Calculated properties

orthorhombic ordered Ge<sub>0.25</sub>Si<sub>0.75</sub>O<sub>2</sub> [Cmmm] by revPBE (remark: doubtful: it includes the strain energy of another functional's geometry) -> ΔE vs. Immm order -3.196 meV per atom